Within MACE-MPA-0 (machine-learned potential), HfPd (space group P4/nmm) is found to have a softest optical mode frequency at q = 0 (negative if unstable) of 98.64 1/cm. monoclinic Cd3Zn3S2Te4 (space group Cm, no. 8) was studied in PET-OMAD-S (machine-learned potential), where its G_H equals 17.61 GPa, its modulus of elasticity (Hill average) equals 47.13 GPa, its isotropic Poisson ratio (VRH) equals 0.339, its longitudinal acoustic velocity (polycrystalline average) equals 3.617 km/s, its transverse acoustic velocity v_T in polycrystalline form equals 1.786 km/s and its Debye characteristic temperature from elastic data equals 197.1 K. Within PET-OMAD-S (machine-learned potential), NaCaHgSb (space group F-43m) is found to have a mean atomic volume of 26.0 Å³/atom. Within HSE06, trigonal LaAuSbH (space group P3m1, no. 156) is found to have an a-axis length of 4.553 Å, a c of 4.645 Å, a density ρ of 9.133 g cm⁻³, a mean distance to the closest neighbouring atom of 2.221 Å and an average distance from Sb to its 3 nearest neighbors of 2.734 Å. hexagonal Mo4ZnSiC2 (space group P-6m2, no. 187) was studied in PBEsol (remark: without LO-TO splitting), where its maximum zone-center phonon frequency (no LO-TO splitting) equals 625 1/cm. Within LDA, orthorhombic MnCoPtNi (space group Pmmm, no. 47) (+1.5% (001) biaxial strain) is found to have a theoretical VBM–CBM gap of 0.00 eV. rhombohedral ordered AlAs0.4P0.6 (space group R3m, no. 160) (-0.75% (0001) biaxial strain) was studied in r²SCAN, where its strain perpendicular to the (0001) plane equals 0.378 %. cubic LaYPd2 (space group Fm-3m, no. 225) was studied in PET-OMat-S (machine-learned potential), where its compression modulus equals 77 GPa.